Relaxed structures from a DFT study of P on C's site at the Si core of the basal 90° Shockley partial in SiC (P63mc)

They can include metastable forms and reference structures, such as a clean host or a free molecule. Learned potentials proposed many of the starting structures, and made any amorphous part.

The defect in the dipole's cell (C447PSi448, charge +1), relaxed in r2SCAN:
896
Lattice="19.5304 -20.1947 -1.4829 17.7455 20.1947 1.5496 0 0 12.3107" pbc="T T T"
C 7.015 -2.979 -0.084
Si 5.339 -2.254 -0.104
C 19.109 -17.966 -0.036
Si 20.909 -17.342 -0.036
C 15.69 -15.418 -0.015
C 20.986 -15.449 -0.012
Si 17.466 -14.796 -0.009
Si 22.779 -14.826 -0.004
C 17.499 -12.905 0.012
C 22.815 -12.921 0.023
Si 15.736 -12.272 0.013
Si 21.042 -12.285 0.021
Si 26.387 -12.32 0.047
C 10.428 -10.413 0.023
C 15.735 -10.394 0.033
C 21.05 -10.39 0.04
Si 13.962 -9.776 0.033
Si 19.27 -9.759 0.041
C 8.648 -7.951 0.005
Si 10.42 -7.355 0.037
Si 6.938 -4.852 -0.033
Si 28.16 -4.59 0.041
C 33.782 -2.814 0.015
C 28.102 -2.592 0.029
C 26.395 -10.402 0.055
Si 24.615 -9.752 0.05
C 13.94 -7.898 0.051
C 19.247 -7.863 0.061
C 24.609 -7.833 0.066
C 29.97 -7.841 0.054
Si 15.694 -7.257 0.061
Si 21.017 -7.231 0.067
Si 26.389 -7.187 0.068
C 10.412 -5.507 0.062
C 15.642 -5.374 0.086
C 31.826 -5.369 0.053
C 20.962 -5.34 0.089
C 26.372 -5.261 0.082
Si 12.138 -4.818 0.085
Si 17.388 -4.727 0.091
Si 22.728 -4.694 0.097
C 12.084 -2.934 0.133
C 17.274 -2.835 0.116
C 22.61 -2.8 0.128
Si 15.478 -2.219 0.125
Si 20.782 -2.187 0.121
Si 26.174 -2.073 0.149
C 20.57 -0.303 0.14
Si 18.764 0.323 0.13
Si 10.322 -2.407 0.156
Si 32.095 -2.065 0.174
C 15.253 -0.334 0.153
Si 13.426 0.277 0.199
Si 24.032 0.374 0.196
C 25.826 -0.217 0.302
C 9.898 -0.574 0.452
C 8.311 -0.558 1.101
C 29.63 -0.186 1.3
C 4.443 -2.876 1.447
Si 7.893 -2.391 1.441
Si 2.723 -2.213 1.449
C 2.937 -0.317 1.409
Si 4.766 0.293 1.363
Si 31.414 0.42 1.443
C 4.941 2.184 1.428
Si 6.781 2.766 1.438
Si 18.251 -17.328 1.505
C 23.659 -15.471 1.531
C 18.33 -15.438 1.526
Si 14.833 -14.769 1.527
Si 20.113 -14.809 1.531
C 14.856 -12.889 1.549
Si 13.091 -12.266 1.55
Si 7.768 -7.349 1.537
C 7.781 -5.494 1.52
Si 34.714 -2.182 1.546
Si 29.203 -2.038 1.508
C 34.896 -0.287 1.492
Si 36.7 0.339 1.501
C 31.586 2.294 1.502
Si 33.365 2.895 1.513
Si 28.161 3.031 1.528
C 6.821 4.675 1.494
C 28.177 4.875 1.541
Si 29.947 5.458 1.538
Si 10.427 10.421 1.546
C 15.801 12.307 1.53
C 21.101 12.283 1.533
Si 12.251 12.926 1.546
Si 17.589 12.929 1.527
Si 22.874 12.887 1.534
C 17.648 14.824 1.504
C 22.911 14.763 1.51
Si 14.11 15.472 1.509
Si 19.442 15.451 1.5
C 19.563 17.349 1.468
Si 17.825 17.998 1.469
C 20.151 -12.912 1.555
C 25.487 -12.947 1.578
Si 18.383 -12.28 1.555
Si 23.712 -12.296 1.568
C 13.087 -10.402 1.567
C 18.387 -10.392 1.575
C 23.723 -10.39 1.585
Si 11.312 -9.803 1.565
Si 16.612 -9.762 1.576
Si 21.939 -9.755 1.584
Si 27.289 -9.753 1.595
C 11.301 -7.943 1.577
C 16.586 -7.874 1.596
C 21.924 -7.851 1.603
C 27.294 -7.82 1.602
Si 13.052 -7.296 1.592
Si 18.348 -7.242 1.603
Si 23.7 -7.212 1.609
Si 29.077 -7.179 1.591
C 13.018 -5.423 1.619
C 18.291 -5.355 1.626
C 23.658 -5.312 1.629
C 29.092 -5.231 1.576
Si 9.543 -4.917 1.601
Si 14.75 -4.751 1.629
Si 20.047 -4.714 1.632
Si 30.927 -4.671 1.573
Si 25.432 -4.648 1.635
C 31.007 -2.758 1.571
C 10.511 2.084 1.648
C 21.246 2.23 1.646
C 26.429 2.392 1.637
Si 12.304 2.766 1.648
Si 17.699 2.836 1.641
Si 22.982 2.879 1.646
C 12.237 4.67 1.605
C 17.614 4.725 1.612
C 22.92 4.762 1.61
Si 8.627 5.283 1.562
Si 14.021 5.327 1.604
Si 19.378 5.364 1.607
Si 24.661 5.433 1.595
C 8.635 7.216 1.556
C 13.993 7.235 1.579
C 19.34 7.257 1.583
C 24.643 7.302 1.577
C 29.954 7.324 1.558
Si 12.205 7.855 1.571
Si 17.56 7.877 1.579
Si 22.868 7.895 1.579
Si 28.179 7.925 1.562
C 12.207 9.77 1.553
C 17.552 9.769 1.557
C 22.857 9.766 1.562
Si 15.779 10.401 1.551
Si 21.09 10.396 1.556
Si 26.397 10.382 1.565
C 9.559 -3.087 1.666
C 14.65 -2.859 1.662
C 19.928 -2.821 1.657
C 25.327 -2.748 1.679
Si 12.867 -2.26 1.681
Si 18.119 -2.201 1.657
Si 23.467 -2.156 1.674
C 17.916 -0.316 1.671
C 23.211 -0.278 1.722
Si 16.103 0.308 1.683
Si 21.41 0.34 1.683
C 15.937 2.201 1.651
C 12.577 -0.378 1.764
Si 10.706 0.184 1.892
Si 26.617 0.547 1.88
Si 7.496 0.206 2.747
Si 28.83 0.555 2.806
C 5.624 -0.36 2.874
C 19.108 -17.967 3.041
Si 20.907 -17.343 3.041
Si 6.938 -4.852 3.045
C 7.016 -2.98 2.993
Si 5.34 -2.254 2.973
C 32.244 -0.257 2.98
Si 2.084 0.323 2.958
Si 34.047 0.357 3.024
C 7.687 2.104 2.967
C 2.246 2.214 2.981
C 34.209 2.244 3.047
C 29.007 2.399 3.041
Si 4.061 2.827 2.975
Si 30.764 2.958 3.047
Si 5.932 5.331 3.034
C 14.981 14.836 3.049
C 20.293 14.807 3.044
Si 22.075 15.422 3.04
Si 16.79 15.461 3.043
C 16.921 17.36 3.021
C 15.69 -15.42 3.062
C 20.986 -15.45 3.066
Si 17.465 -14.797 3.068
Si 22.778 -14.826 3.073
C 17.499 -12.905 3.09
C 22.814 -12.921 3.1
Si 15.736 -12.271 3.091
Si 21.041 -12.285 3.098
Si 26.388 -12.317 3.124
C 10.428 -10.412 3.101
C 15.735 -10.394 3.11
C 21.05 -10.39 3.118
C 26.398 -10.397 3.13
Si 13.962 -9.776 3.11
Si 19.27 -9.759 3.118
Si 24.617 -9.749 3.127
C 8.648 -7.95 3.083
C 13.939 -7.899 3.129
C 19.247 -7.863 3.139
C 24.613 -7.83 3.143
C 29.973 -7.827 3.13
Si 10.42 -7.355 3.115
Si 15.694 -7.257 3.138
Si 21.017 -7.231 3.145
Si 26.395 -7.179 3.145
C 10.412 -5.507 3.139
C 31.818 -5.323 3.108
Si 28.175 -4.574 3.116
C 33.746 -2.81 3.073
C 28.168 -2.598 3.078
Si 31.976 -2.145 3.086
Si 9.546 2.69 3.139
C 9.528 4.624 3.119
C 14.936 4.708 3.149
C 25.544 4.833 3.135
C 30.811 4.826 3.072
Si 11.321 5.292 3.134
Si 16.71 5.35 3.145
Si 22.029 5.383 3.145
Si 27.298 5.472 3.091
C 11.31 7.216 3.111
C 16.673 7.249 3.121
C 21.996 7.268 3.121
C 27.294 7.33 3.099
Si 9.53 7.858 3.096
Si 14.887 7.865 3.115
Si 20.22 7.883 3.119
Si 25.518 7.915 3.112
C 9.535 9.783 3.085
C 14.886 9.765 3.094
C 20.208 9.767 3.098
C 25.511 9.774 3.105
Si 13.109 10.399 3.093
Si 18.44 10.401 3.092
Si 23.738 10.387 3.098
C 13.134 12.308 3.082
C 18.46 12.298 3.069
C 23.74 12.259 3.078
Si 14.926 12.935 3.069
Si 20.238 12.917 3.068
C 15.642 -5.374 3.163
C 20.963 -5.339 3.167
C 26.381 -5.254 3.159
Si 12.138 -4.818 3.162
Si 17.388 -4.727 3.169
Si 22.729 -4.693 3.175
C 12.084 -2.934 3.21
C 17.273 -2.835 3.193
C 22.609 -2.8 3.207
Si 10.322 -2.407 3.233
Si 15.478 -2.219 3.203
Si 20.782 -2.187 3.199
Si 26.213 -2.072 3.212
C 15.253 -0.334 3.231
C 20.57 -0.303 3.218
Si 18.764 0.323 3.208
C 13.245 2.169 3.199
C 18.603 2.215 3.184
C 23.864 2.261 3.19
Si 15.018 2.816 3.184
Si 20.353 2.852 3.18
Si 25.566 2.974 3.175
C 20.275 4.737 3.151
Si 13.426 0.277 3.276
Si 24.04 0.372 3.273
C 25.839 -0.217 3.378
C 9.898 -0.574 3.53
C 8.311 -0.558 4.178
C 29.624 -0.191 4.379
Si 4.767 0.293 4.441
C 4.446 -2.876 4.524
Si 7.893 -2.391 4.519
Si 2.727 -2.213 4.527
C 2.939 -0.318 4.487
Si 31.413 0.4 4.5
C 4.942 2.184 4.506
Si 6.782 2.767 4.515
C 19.568 17.348 4.548
C 18.018 19.893 4.521
Si 18.251 -17.328 4.581
C 23.659 -15.471 4.608
C 18.33 -15.438 4.603
Si 14.833 -14.769 4.603
Si 20.113 -14.809 4.608
C 14.856 -12.889 4.626
C 20.151 -12.912 4.632
Si 13.091 -12.266 4.628
Si 18.383 -12.28 4.633
Si 23.712 -12.295 4.645
C 13.087 -10.402 4.645
Si 11.312 -9.803 4.643
Si 7.768 -7.349 4.615
C 7.781 -5.494 4.598
Si 30.926 -4.665 4.641
C 30.999 -2.761 4.606
Si 34.687 -2.183 4.601
Si 29.207 -2.046 4.577
C 34.89 -0.289 4.564
Si 36.696 0.337 4.576
C 31.586 2.284 4.574
Si 33.363 2.89 4.587
Si 28.162 3.028 4.602
C 6.821 4.675 4.572
C 28.177 4.873 4.617
Si 8.627 5.284 4.639
Si 29.945 5.461 4.615
C 8.635 7.217 4.634
C 29.953 7.326 4.636
Si 12.204 7.856 4.649
Si 28.178 7.927 4.639
C 12.205 9.771 4.631
C 17.553 9.769 4.635
C 22.857 9.766 4.64
Si 10.429 10.431 4.622
Si 15.78 10.401 4.629
Si 21.09 10.396 4.633
Si 26.397 10.382 4.643
C 15.804 12.305 4.609
C 21.102 12.283 4.611
Si 17.59 12.928 4.606
Si 22.874 12.887 4.612
Si 12.245 12.964 4.61
C 17.651 14.822 4.584
C 22.911 14.763 4.588
Si 14.107 15.482 4.583
Si 19.444 15.451 4.578
Si 17.832 17.997 4.551
C 25.488 -12.946 4.655
C 18.387 -10.392 4.653
C 23.724 -10.389 4.661
Si 16.612 -9.762 4.654
Si 21.94 -9.754 4.661
Si 27.29 -9.75 4.672
C 11.301 -7.943 4.654
C 16.586 -7.874 4.674
C 21.925 -7.85 4.68
C 27.295 -7.818 4.68
Si 13.052 -7.296 4.67
Si 18.348 -7.242 4.68
Si 23.702 -7.21 4.685
Si 29.078 -7.174 4.668
C 13.018 -5.423 4.697
C 18.29 -5.355 4.703
C 23.661 -5.31 4.706
C 29.093 -5.234 4.655
Si 9.543 -4.917 4.679
Si 14.75 -4.751 4.707
Si 20.047 -4.714 4.71
Si 25.439 -4.645 4.709
C 9.559 -3.087 4.744
C 14.65 -2.859 4.74
C 19.925 -2.821 4.734
C 25.345 -2.745 4.746
Si 18.118 -2.201 4.734
Si 23.475 -2.156 4.747
C 17.916 -0.316 4.748
C 10.511 2.084 4.726
C 15.937 2.201 4.728
C 21.247 2.23 4.724
C 26.428 2.392 4.715
Si 12.304 2.766 4.725
Si 17.699 2.836 4.718
Si 22.983 2.878 4.723
C 12.237 4.67 4.682
C 17.614 4.725 4.689
C 22.92 4.761 4.688
Si 14.021 5.327 4.682
Si 19.378 5.364 4.685
Si 24.661 5.434 4.673
C 13.992 7.236 4.657
C 19.34 7.257 4.661
C 24.642 7.302 4.655
Si 17.56 7.876 4.656
Si 22.868 7.895 4.656
Si 12.867 -2.26 4.759
C 12.577 -0.378 4.842
C 23.215 -0.278 4.798
Si 16.103 0.308 4.761
Si 21.412 0.339 4.76
Si 10.706 0.184 4.97
Si 26.618 0.548 4.959
Si 7.496 0.206 5.825
Si 28.829 0.557 5.878
C 5.624 -0.36 5.952
C 32.242 -0.256 6.048
Si 2.084 0.323 6.034
C 7.687 2.104 6.045
C 19.109 -17.966 6.118
Si 20.909 -17.342 6.118
C 15.69 -15.417 6.138
C 20.986 -15.449 6.143
Si 17.465 -14.795 6.145
Si 6.938 -4.852 6.123
C 7.016 -2.98 6.071
C 33.746 -2.809 6.143
Si 5.34 -2.254 6.051
Si 31.976 -2.145 6.099
Si 34.046 0.357 6.094
C 2.246 2.214 6.057
C 34.209 2.244 6.123
C 29.008 2.401 6.117
Si 4.061 2.827 6.053
Si 30.764 2.96 6.116
C 30.811 4.826 6.147
Si 5.932 5.331 6.112
C 13.129 12.323 6.148
C 18.461 12.297 6.147
Si 14.925 12.938 6.143
Si 20.239 12.916 6.145
C 14.982 14.838 6.123
C 20.294 14.806 6.121
Si 22.076 15.422 6.118
Si 16.788 15.463 6.117
C 16.907 17.363 6.091
Si 22.779 -14.826 6.15
C 17.499 -12.905 6.167
C 22.814 -12.921 6.177
Si 15.736 -12.271 6.169
Si 21.042 -12.285 6.175
Si 26.388 -12.317 6.201
C 10.428 -10.413 6.179
C 15.735 -10.394 6.188
C 21.05 -10.39 6.195
C 26.398 -10.397 6.207
Si 13.962 -9.776 6.188
Si 19.27 -9.759 6.196
Si 24.617 -9.749 6.205
C 8.648 -7.951 6.16
C 13.939 -7.899 6.207
C 19.247 -7.863 6.216
C 24.613 -7.83 6.221
C 29.973 -7.826 6.208
Si 10.42 -7.355 6.193
Si 15.694 -7.257 6.216
Si 21.017 -7.231 6.222
Si 26.395 -7.179 6.222
C 10.412 -5.507 6.217
C 15.642 -5.374 6.241
C 20.962 -5.34 6.243
C 26.381 -5.254 6.237
C 31.818 -5.322 6.181
Si 12.138 -4.818 6.24
Si 17.388 -4.727 6.247
Si 22.729 -4.693 6.25
Si 28.175 -4.574 6.191
C 28.168 -2.598 6.156
Si 9.546 2.69 6.217
C 9.528 4.624 6.196
C 14.936 4.708 6.227
C 20.275 4.737 6.229
C 25.544 4.834 6.213
Si 11.32 5.292 6.211
Si 16.709 5.351 6.223
Si 22.029 5.382 6.223
Si 27.298 5.473 6.166
C 11.309 7.215 6.189
C 16.672 7.25 6.198
C 21.996 7.267 6.199
C 27.294 7.33 6.176
Si 9.53 7.861 6.173
Si 14.886 7.867 6.192
Si 20.22 7.882 6.196
Si 25.518 7.915 6.189
C 9.536 9.787 6.161
C 14.883 9.768 6.171
C 20.209 9.766 6.176
C 25.511 9.775 6.183
Si 13.107 10.408 6.165
Si 18.441 10.4 6.17
Si 23.738 10.387 6.176
C 23.74 12.259 6.156
C 12.084 -2.934 6.288
C 17.273 -2.835 6.271
C 22.608 -2.8 6.277
Si 10.322 -2.407 6.311
Si 15.478 -2.219 6.281
Si 20.781 -2.187 6.274
Si 26.212 -2.072 6.286
C 15.253 -0.334 6.308
C 20.57 -0.303 6.294
Si 18.764 0.323 6.285
C 13.245 2.169 6.277
C 18.603 2.215 6.261
C 23.864 2.261 6.268
Si 15.018 2.816 6.262
Si 20.353 2.852 6.257
Si 25.565 2.974 6.251
Si 13.426 0.277 6.354
Si 24.039 0.372 6.35
C 25.838 -0.218 6.456
C 9.898 -0.574 6.607
C 8.311 -0.558 7.256
C 29.624 -0.183 7.459
Si 4.766 0.293 7.519
C 4.443 -2.876 7.602
C 31.007 -2.757 7.641
Si 7.893 -2.391 7.597
Si 2.723 -2.213 7.604
Si 29.204 -2.035 7.646
C 2.937 -0.318 7.565
C 34.895 -0.287 7.637
Si 31.411 0.42 7.557
C 4.942 2.184 7.583
C 31.586 2.294 7.645
Si 6.781 2.767 7.593
C 6.821 4.675 7.649
C 19.568 17.348 7.621
Si 17.831 17.997 7.619
C 18.018 19.893 7.595
Si 18.255 -17.323 7.659
C 23.659 -15.471 7.685
C 18.332 -15.436 7.68
Si 14.834 -14.77 7.682
Si 20.114 -14.808 7.686
C 14.857 -12.89 7.704
C 20.152 -12.911 7.71
C 25.487 -12.947 7.731
Si 13.091 -12.267 7.706
Si 18.383 -12.28 7.71
Si 23.712 -12.296 7.722
C 13.087 -10.403 7.723
C 18.387 -10.393 7.73
C 23.723 -10.39 7.738
Si 11.312 -9.804 7.721
Si 16.612 -9.762 7.731
Si 21.939 -9.755 7.738
Si 27.289 -9.752 7.75
C 11.301 -7.944 7.732
Si 7.768 -7.35 7.693
Si 13.052 -7.296 7.748
Si 29.077 -7.178 7.746
C 7.781 -5.494 7.676
C 29.092 -5.229 7.735
Si 30.927 -4.67 7.71
Si 34.714 -2.182 7.657
Si 36.7 0.339 7.65
Si 33.365 2.895 7.661
Si 28.162 3.032 7.676
C 28.177 4.876 7.694
Si 8.627 5.284 7.716
Si 29.947 5.458 7.693
C 8.635 7.217 7.71
C 13.992 7.236 7.734
C 19.34 7.257 7.738
C 24.643 7.302 7.732
C 29.954 7.324 7.714
Si 12.204 7.856 7.724
Si 17.56 7.876 7.734
Si 22.868 7.895 7.734
Si 28.179 7.926 7.717
C 12.205 9.771 7.704
C 17.553 9.769 7.712
C 22.857 9.766 7.717
Si 10.429 10.432 7.699
Si 15.78 10.401 7.705
Si 21.09 10.396 7.711
Si 26.397 10.382 7.721
C 15.805 12.305 7.684
C 21.102 12.283 7.689
Si 17.59 12.928 7.681
Si 22.874 12.887 7.69
Si 12.245 12.964 7.681
C 17.651 14.822 7.659
C 22.911 14.763 7.666
Si 14.106 15.482 7.655
Si 19.444 15.451 7.654
C 16.586 -7.874 7.752
C 21.924 -7.851 7.757
C 27.294 -7.819 7.758
Si 18.348 -7.242 7.758
Si 23.7 -7.212 7.762
C 13.018 -5.423 7.775
C 18.291 -5.355 7.781
C 23.657 -5.313 7.783
Si 9.543 -4.917 7.757
Si 14.75 -4.751 7.785
Si 20.047 -4.714 7.787
Si 25.431 -4.648 7.783
C 9.559 -3.087 7.822
C 14.65 -2.859 7.817
C 19.927 -2.821 7.811
C 25.323 -2.749 7.812
Si 12.867 -2.26 7.837
Si 18.119 -2.201 7.811
Si 23.464 -2.157 7.819
C 17.916 -0.316 7.825
Si 16.103 0.308 7.838
Si 21.409 0.34 7.837
C 10.511 2.084 7.804
C 15.937 2.201 7.806
C 21.246 2.23 7.801
C 26.428 2.393 7.792
Si 12.304 2.766 7.803
Si 17.699 2.836 7.796
Si 22.982 2.879 7.8
C 12.237 4.67 7.76
C 17.614 4.725 7.767
C 22.92 4.762 7.765
Si 14.021 5.327 7.759
Si 19.378 5.364 7.763
Si 24.661 5.433 7.751
C 12.577 -0.378 7.919
C 23.211 -0.278 7.874
Si 10.706 0.184 8.047
Si 26.613 0.55 8.035
Si 7.496 0.206 8.902
Si 28.823 0.576 8.95
Si 32.094 -2.066 9.012
C 5.623 -0.36 9.03
C 7.015 -2.979 9.149
Si 5.339 -2.253 9.129
C 32.262 -0.215 9.103
Si 2.083 0.323 9.112
C 7.687 2.104 9.123
C 2.245 2.214 9.135
Si 4.061 2.827 9.13
C 19.109 -17.965 9.196
Si 20.909 -17.342 9.196
C 15.689 -15.421 9.217
C 20.986 -15.449 9.221
Si 17.465 -14.797 9.223
Si 22.779 -14.826 9.228
C 17.499 -12.905 9.245
Si 15.736 -12.271 9.246
C 8.648 -7.951 9.238
C 31.825 -5.368 9.238
Si 6.938 -4.852 9.2
C 33.781 -2.813 9.201
C 28.098 -2.592 9.208
Si 34.064 0.377 9.167
C 34.214 2.254 9.199
C 29.008 2.41 9.192
Si 30.768 2.954 9.197
C 30.813 4.822 9.227
Si 5.932 5.331 9.189
Si 27.298 5.472 9.245
Si 9.53 7.858 9.249
C 9.535 9.783 9.237
C 14.886 9.765 9.248
Si 13.109 10.399 9.237
Si 18.44 10.401 9.247
C 13.135 12.308 9.214
C 18.46 12.298 9.225
C 23.74 12.259 9.234
Si 14.926 12.935 9.217
Si 20.238 12.917 9.223
C 14.981 14.836 9.197
C 20.293 14.807 9.199
Si 22.075 15.422 9.196
Si 16.79 15.461 9.192
C 16.921 17.36 9.161
C 22.815 -12.921 9.255
Si 21.042 -12.285 9.253
Si 26.387 -12.32 9.278
C 10.428 -10.413 9.256
C 15.735 -10.394 9.266
C 21.05 -10.39 9.273
C 26.395 -10.402 9.283
Si 13.962 -9.776 9.266
Si 19.27 -9.759 9.274
Si 24.615 -9.752 9.282
C 13.94 -7.899 9.284
C 19.247 -7.863 9.294
C 24.609 -7.833 9.297
C 29.971 -7.84 9.284
Si 10.42 -7.355 9.27
Si 15.694 -7.257 9.293
Si 21.017 -7.231 9.299
Si 26.389 -7.186 9.299
C 10.412 -5.507 9.295
C 15.642 -5.374 9.319
C 20.962 -5.34 9.321
C 26.372 -5.26 9.314
Si 12.138 -4.818 9.318
Si 17.388 -4.727 9.324
Si 22.728 -4.694 9.328
Si 28.159 -4.588 9.268
C 17.274 -2.835 9.349
Si 26.167 -2.074 9.348
C 18.603 2.215 9.339
C 23.863 2.262 9.346
Si 9.546 2.69 9.294
Si 15.019 2.816 9.339
Si 20.353 2.852 9.335
Si 25.565 2.974 9.329
C 9.528 4.624 9.274
C 14.936 4.708 9.304
C 20.275 4.737 9.306
C 25.544 4.833 9.291
Si 11.321 5.292 9.289
Si 16.71 5.35 9.3
Si 22.029 5.383 9.3
C 11.31 7.216 9.266
C 16.673 7.249 9.276
C 21.996 7.268 9.277
C 27.294 7.33 9.254
Si 14.887 7.865 9.27
Si 20.22 7.883 9.274
Si 25.518 7.915 9.267
C 20.208 9.767 9.253
C 25.511 9.774 9.261
Si 23.738 10.387 9.254
C 12.084 -2.934 9.366
C 22.609 -2.8 9.357
Si 10.322 -2.407 9.389
Si 15.478 -2.219 9.358
Si 20.782 -2.187 9.353
C 15.253 -0.334 9.386
C 20.57 -0.303 9.372
Si 13.426 0.277 9.431
Si 18.764 0.323 9.363
Si 24.032 0.374 9.427
C 13.245 2.169 9.355
C 25.829 -0.218 9.529
C 9.898 -0.574 9.685
C 8.311 -0.558 10.334
C 29.596 -0.166 10.537
C 2.937 -0.317 10.643
Si 4.765 0.293 10.596
Si 18.256 -17.323 10.739
C 4.443 -2.876 10.68
Si 7.893 -2.391 10.675
Si 2.722 -2.213 10.682
Si 28.931 -1.946 10.742
C 34.885 -0.28 10.719
Si 36.697 0.34 10.731
Si 31.418 0.384 10.657
C 4.941 2.184 10.661
C 31.587 2.271 10.729
Si 6.781 2.766 10.67
Si 33.365 2.889 10.743
C 6.821 4.675 10.727
Si 12.252 12.926 10.745
C 17.648 14.824 10.738
C 22.911 14.763 10.744
Si 14.109 15.473 10.73
Si 19.442 15.451 10.733
C 19.563 17.349 10.701
Si 17.825 17.998 10.7
C 18.014 19.894 10.674
C 23.659 -15.471 10.763
C 18.332 -15.435 10.759
Si 14.834 -14.77 10.76
Si 20.114 -14.808 10.764
C 14.857 -12.89 10.781
C 20.152 -12.911 10.787
C 25.488 -12.947 10.81
Si 13.091 -12.267 10.783
Si 18.383 -12.28 10.788
Si 23.712 -12.297 10.8
C 13.087 -10.403 10.8
C 18.387 -10.393 10.808
C 23.723 -10.391 10.817
Si 11.312 -9.804 10.798
Si 16.612 -9.762 10.809
Si 21.939 -9.755 10.816
Si 27.282 -9.763 10.828
C 11.301 -7.944 10.81
C 16.586 -7.874 10.829
C 21.923 -7.852 10.835
C 27.278 -7.839 10.835
Si 7.768 -7.35 10.771
Si 13.052 -7.296 10.825
Si 18.348 -7.242 10.836
Si 23.699 -7.213 10.841
Si 29.055 -7.22 10.824
C 7.781 -5.494 10.754
C 29.058 -5.288 10.812
Si 9.543 -4.917 10.835
Si 30.911 -4.917 10.802
P 30.964 -2.749 10.76
Si 34.689 -2.171 10.756
Si 28.162 3.031 10.756
C 12.237 4.67 10.837
C 17.614 4.725 10.845
C 22.92 4.762 10.843
C 28.177 4.874 10.773
Si 8.627 5.283 10.794
Si 14.021 5.327 10.837
Si 19.378 5.364 10.84
Si 24.661 5.433 10.829
Si 29.947 5.458 10.77
C 8.635 7.216 10.788
C 13.993 7.235 10.812
C 19.34 7.257 10.816
C 24.643 7.302 10.81
C 29.953 7.324 10.791
Si 12.205 7.855 10.802
Si 17.56 7.877 10.812
Si 22.868 7.895 10.812
Si 28.178 7.926 10.795
C 12.207 9.77 10.782
C 17.552 9.769 10.79
C 22.857 9.766 10.795
Si 10.428 10.421 10.775
Si 15.779 10.401 10.784
Si 21.09 10.396 10.789
Si 26.397 10.382 10.798
C 15.801 12.307 10.763
C 21.101 12.283 10.767
Si 17.589 12.929 10.76
Si 22.874 12.887 10.768
C 13.018 -5.423 10.853
C 18.291 -5.355 10.859
C 23.657 -5.313 10.861
Si 14.75 -4.751 10.862
Si 20.047 -4.714 10.865
Si 25.43 -4.648 10.865
C 9.559 -3.087 10.899
C 14.65 -2.859 10.895
C 19.928 -2.821 10.889
C 25.331 -2.746 10.902
Si 12.867 -2.26 10.914
Si 18.119 -2.201 10.889
Si 23.466 -2.156 10.902
C 17.916 -0.316 10.903
Si 16.103 0.308 10.916
Si 21.409 0.34 10.915
C 10.511 2.084 10.881
C 15.937 2.201 10.883
C 21.246 2.23 10.879
C 26.43 2.389 10.87
Si 12.304 2.766 10.88
Si 17.699 2.836 10.874
Si 22.981 2.879 10.878
C 12.577 -0.378 10.997
C 23.21 -0.278 10.953
Si 10.706 0.184 11.125
Si 26.606 0.545 11.116
Si 7.496 0.206 11.98
C 5.623 -0.36 12.107
Si 28.826 0.577 12.054
C 32.265 -0.218 12.236
Si 2.083 0.323 12.19
C 7.687 2.104 12.2
C 2.245 2.214 12.213
Si 4.061 2.827 12.208
C 16.904 17.366 12.246
Si 34.065 0.376 12.262
C 34.215 2.254 12.282
C 29.006 2.41 12.277
Si 30.767 2.954 12.276
C 30.813 4.822 12.303
Si 5.932 5.33 12.267
Si 27.298 5.472 12.323
C 11.31 7.215 12.344
C 27.294 7.329 12.332
Si 9.53 7.856 12.328
Si 14.887 7.865 12.348
Si 25.518 7.915 12.345
C 9.534 9.781 12.317
C 14.885 9.766 12.326
C 20.208 9.767 12.331
C 25.511 9.774 12.338
Si 13.108 10.399 12.32
Si 18.44 10.401 12.325
Si 23.738 10.387 12.331
C 13.129 12.313 12.303
C 18.459 12.298 12.303
C 23.74 12.259 12.312
Si 14.923 12.936 12.299
Si 20.238 12.917 12.301
C 14.977 14.843 12.278
C 20.292 14.807 12.277
Si 22.075 15.422 12.273
Si 16.787 15.466 12.273
C 13.245 2.169 12.432
C 18.603 2.215 12.417
C 23.863 2.262 12.423
Si 9.546 2.69 12.372
Si 15.019 2.816 12.417
Si 20.353 2.852 12.413
Si 25.565 2.973 12.408
C 9.528 4.624 12.352
C 14.936 4.708 12.382
C 20.275 4.737 12.384
C 25.545 4.833 12.368
Si 11.321 5.291 12.366
Si 16.71 5.35 12.378
Si 22.029 5.383 12.378
C 16.672 7.249 12.354
C 21.996 7.268 12.355
Si 20.22 7.883 12.352
C 18.014 19.894 13.752
